Simulation summary

formula & space group & functional & electronic density of states at the Fermi level N(E_F) [per eV per atom] \\
\hline
Al1 Ca1 In1 & P6̄m2, hexagonal & r2SCAN meta-GGA & 0.41 \\
Nb2 Pt1 Zn1 & Pmmm, orthorhombic & r2SCAN meta-GGA & 0.60 \\
Mg2Au & Pnma & r2SCAN meta-GGA & 0.34 \\
Bi4 Hf1 Ti4 & I4/m, tetragonal & r2SCAN meta-GGA & 0.53 \\
Co1 La1 Ni2 & R3̄m, rhombohedral & r2SCAN meta-GGA & 0.63 \\
Mn3 Rh1 V4 & P4/mmm, tetragonal & r2SCAN meta-GGA & 0.85 \\
Au6 Cu1 Zn2 & P4₂/mnm, tetragonal & r2SCAN meta-GGA & 0.27 \\
HfZrFeSi2 & C2/m & r2SCAN meta-GGA & 0.46 \\
Al19 Ni5 U3 & Cmcm, orthorhombic & r2SCAN meta-GGA & 0.34 \\
Au1 Cu1 Ni1 Zn1 & F4̄3m, cubic & r2SCAN meta-GGA & 0.41 \\
Hg2 In1 Zr1 & P4/mmm, tetragonal & r2SCAN meta-GGA & 0.35 \\
Hf2 Si2 W1 & P4/mbm, tetragonal & r2SCAN meta-GGA & 0.25 \\
Mo1 Pt9 Sc2 & P4/mmm, tetragonal & r2SCAN meta-GGA & 0.40 \\
La4 S3 Se1 & Pm3̄m, cubic & r2SCAN+rVV10 & 0.58 \\
Ga5 Mn1 & I4/mcm, tetragonal & r2SCAN meta-GGA & 0.45 \\
Ta10Al6B & P-31m & r2SCAN meta-GGA & 0.59 \\